zircon-type ZrSiO4, Si-site P paired with an O monovacancy (P_Si–V_O), charge 0, spin 1/2, about Cs symmetry, nucleus: Zr with 7 O at 2.12 to 2.28 Å, 3.67 Å from the atom with the most spin; DD-PBE0 on HSE06 geometries (remark: hardly checked against measurements for such a metal; the orbital term is left out, and may be large; the isotropic part lacks core polarization); axial ⁹¹Zr hyperfine coupling b (A∥ = a + 2b): 5.89 MHz
reaction AlH(CH3)2* → Al(CH3)2* + H* on Al-terminated γ-TiAl(110) precovered with 8.8 Cl per nm², 1.37 nm² cell; harmonic transition-state theory on optB88-vdW//rev-vdW-DF2 (remark: the same calculation in rev-vdW-DF2 missed its lab check on clean surfaces' barriers; the surface itself rearranges; the layer rearranges into a lower form than its reference; an adsorbed state may be short-lived; the layer has a lower arrangement that the search missed; counts from the reactant's rearranged layer; the top may be too high, as its layer is in a higher form than the reactant's; the search may have missed a lower arrangement of the layer; may include a further rebuilding of the surface; the layer is metastable); log10 of the backward rate constant in s⁻¹ (300 °C, per site at unit coverages): 6.9
an extra O atom in amorphous WN, in one cell, at the most stable site, with nearby atoms W 1.96, W 1.99, W 2.02 Å away; DFT (r2SCAN) (remark: a most stable site has a host atom moved to another place, and a lower one may have been missed; a learned potential made the glass); Bader charge of O: -1.14 e; rough partial volume of O: 3.2 Å³; largest displacement of a host atom (one of N): 2.61 Å
α-cristobalite SiO2(101) with 4.9 Q³ silanols/nm², C atom (bonded to 3 H and C; one of 10 alike) of intact adsorbed bis(N,N'-diisopropylacetamidinato)magnesium, coverage 0.61 per nm²; r2SCAN ΔSCF on r2SCAN+rVV10 geometries (remark: not checked against measurements; at best metastable, as a reacted form is lower); core-level C 1s binding-energy shift (relative to C bonded to 3 H and C in gaseous Mg(iPr-amd)2, a mean over 10 such atoms): -0.04 eV; initial-state part of the C 1s shift (relative to C bonded to 3 H and C in gaseous Mg(iPr-amd)2, a mean over 10 such atoms): 0.49 eV; final-state (screening) part of the C 1s shift (relative to C bonded to 3 H and C in gaseous Mg(iPr-amd)2, a mean over 10 such atoms): -0.53 eV
interstitial P in the Mo(100) subsurface, 1.3 P atoms/nm², most stable site 2.15 to 4.3 Å deep; rev-vdW-DF2; vibrational frequency of P in the fixed host (lowest of three modes): 384 cm⁻¹; vibrational frequency of P in the fixed host (middle of three modes): 386 cm⁻¹; vibrational frequency of P in the fixed host (highest of three modes): 567 cm⁻¹
interstitial H near the interface of Al2O3 on cation-terminated In0.5Ga0.5As(001), 4.3 Å into the In0.5Ga0.5As from interface 1, the upper cation-terminated (001) face of In0.5Ga0.5As against Al2O3, bonded to 1 As at charge +1, bonded to 1 Ga at charge -1, Fermi level at the VBM of In0.5Ga0.5As, against H2 molecules; HISS (remark: one site in one model; not checked against measurements); formation energy (charge 0): 1.73 eV; formation energy (charge -1): 2.30 eV
reactant complex of the gas-phase ligand exchange Ru(acac)3 + BH3 → RuH(acac)2 + BH2OC(CH3)(CHC(CH3)(O)), doublet; acac: acetylacetonate; ωB97X-D3(BJ); B-O distance (bond that the reaction forms): 1.64 Å; B-O Mayer bond order (bond that the reaction forms): 0.47
surface-hydroxylated m-HfO2(-111) (2.3 OH_t and 2.3 OH_br per nm²), C atom (in a molecule with no bond to the surface; bonded to H, 2 C and Ru; one of 8 alike) of intact adsorbed Ru(EtCp)2, coverage 0.76 per nm²; r2SCAN ΔSCF on r2SCAN+rVV10 geometries (remark: not checked against measurements); core-level C 1s binding-energy shift (relative to C bonded to H, 2 C and Ru in gaseous Ru(EtCp)2, a mean over 8 such atoms): -0.28 eV; initial-state part of the C 1s shift (relative to C bonded to H, 2 C and Ru in gaseous Ru(EtCp)2, a mean over 8 such atoms): 0.53 eV; final-state (screening) part of the C 1s shift (relative to C bonded to H, 2 C and Ru in gaseous Ru(EtCp)2, a mean over 8 such atoms): -0.81 eV
Ir(100) slab with an AlF adsorbate layer, 1.19 nm² cell; harmonic free energies on RPBE//rev-vdW-DF2 (remark: not checked against measurements; rough, and ignores reactions); equilibrium coverage (400 °C, under 10 Pa of AlF): 11.8 per nm²
monoclinic (P21/c) ZrO2 with Y on 6.25% of the cation sites and W on 3.12% of the cation sites, stress-free, one quasi-random Zr29Y2WO64 cell; r2SCAN+rVV10; effective coordination number of O: 3.4; mean bond length of O: 2.139 Å
wurtzite AlN, Al-site Li paired with H in an interstitial position (Li_Al–H_i), charge +1, Cs symmetry, local vibrational mode: the only one, mainly a stretch of N-H; RPBE at r2SCAN's lattice (remark: the ground state's spin is unsure); harmonic wavenumber: 3487 cm-1
the aqueous cleavage of the Si-N bond of SiF3-N(SiH3)2 (a cluster model of silicon nitride) by OH⁻, 6 further explicit waters, etchant at 1 mol/L, associative path; LC-ωPBE-D3(BJ)/SMD//B3LYP-D4 (remark: this method missed its lab check; no saddle was found, so a constrained structure stands in for it); Gibbs energy of the first transition state relative to the separated reactants (Si-O forms and 2 H transfers, 25 °C): 32.1 kJ/mol